Simulation summary

Within r²SCAN+U, Mn$_{3}$CrO$_{8}$ (space group P1) (element: Li) is found to have an average Li intercalation voltage of 3.75 V and a specific capacity Q at full Li insertion of 76 mAh/g.

LiV2O4 (space group Fd-3m) (element: Li) was studied in r²SCAN+U, where its average Li intercalation voltage equals 2.41 V.

yttrium chromate(VI) (space group C2) (element: Li) was studied in r²SCAN+U, where its average Li intercalation voltage equals 2.87 V and its specific capacity Q at full Li insertion equals 99 mAh/g.